Calculated properties

- TiAl (space group P4/mmm), O trapped at a vacancy of Ti, O next to 2 Al and 3 Ti: PBEsol on rescaled r²SCAN geometries (remark: not checked against measurements; run without spin, though r2SCAN would give the crystal moments) binding energy Eb between the vacancy and the O interstitial (zero-point vibrations omitted, positive if binding is favourable) 0.43 eV, trapping energy of interstitial oxygen at the vacancy (positive if trapping is favourable, including r2SCAN zero-point energy) 0.45 eV